compound, symmetry, theory, result
CsRb2TcO4, I-42m, MACE-MPA-0 (machine-learned potential), atomic volume 23 Å³ per atom
Ba₅Zn₆, P-6m2, DFT (PBEsol), C33 40.88 GPa; C44 11.06 GPa; Hill-averaged Poisson ratio 0.325; longitudinal sound velocity v_l (polycrystalline) 2.641 km/s; aggregate shear-wave velocity V_S 1.345 km/s; elastic-constant Debye temperature T_D 145.9 K
Lu₂GeSe, R-3m, r2SCAN meta-GGA, formation energy -1.5 eV atom⁻¹
Hf2Ir2Co2InSi, P-4m2, r2SCAN meta-GGA, DOS within ~0.2 eV of E_F 0.609 states/eV per atom